Simulation summary

We ran HISS on BaSiF6 (R-3m) (+2% uniaxial strain along [0001]) and found that its calculated Eg^dir is 11.31 eV, its elastic strain energy is 1.679 meV per atom and its uniaxial stress (tension positive) is 1.960 GPa. When CaCuTeF (P4/nmm) (+1.5% biaxial strain in the (001) plane, other dimensions held) is calculated with GW (G₀W₀@HSE06), the calculated Eg^dir is 2.687 eV.